Computed values

Within hybrid DFT (HSE06), a substitutional Ni impurity at the Pd site (Ni_Pd) in PdSe2 in Pa-3, No. 205 (sublattice concentration 1/8) is found to have a substitution energy of 0.29 eV.
A substitutional Na impurity at the Hf site (Na_Hf) in HfTiAl2 in P4/mmm, No. 123 (sublattice concentration 1/8) was studied in PET-OMat-S (machine-learned potential), where its substitution energy equals 1.94 eV.
Within r²SCAN+SOC, a substitutional Ga impurity at the Ge site (Ga_Ge) in Zr3Nb2Ge3 in P63/mcm, No. 193 (sublattice concentration 1/12) (remark: doubtful: it includes the strain energy of another functional's geometry) is found to have a substitution energy of 0.36 eV.
Within revTPSS, a substitutional N impurity at the Ge site (N_Ge) in GeSi7 in R-3m, No. 166 (biaxially strained by +0.8% in the (0001) plane ({111} in cubic notation), substituted fraction 1/4) (remark: doubtful: it includes the strain energy of another functional's geometry) is found to have a substitution energy of 1.68 eV.
A substitutional Pb impurity at the Al site (Pb_Al) in Cs2LiAlCl6 in Fm-3m, No. 225 (sublattice concentration 1/4) was studied in DFT (r2SCAN), where its substitution energy equals 3.17 eV.
Within hybrid DFT (HSE06), a substitutional I impurity at the Se site (I_Se) in Cd6SeTe5 in P1, No. 1 (sublattice concentration 1/4) (remark: doubtful: it includes the strain energy of another functional's geometry) is found to have a substitution energy of 1.26 eV.
Within DFT (r2SCAN), a substitutional Br impurity at the S site (Br_S) in V5S4 in I4/m, No. 87 (sublattice concentration 1/12) is found to have a substitution energy of 2.36 eV.
Zr substituting for Ta in HfTa2Nb2C5 in R-3m (1 in 8) was studied in DFT (PBEsol), where its substitution energy equals -0.67 eV.